{"compound": "perovskite (SrTiO3)_8 containing 7 substitutional Ca at Sr positions", "system": "unstressed Pm structure, one quasi-random configuration, a ≤ b ≤ c in pseudocubic notation", "method": "LDA", "remark": "not checked against measurements; the perovskite cell's tilts and polarity may come from its cation order", "maximum angular distortion of the unit cell from 90° [degrees]": 0.9}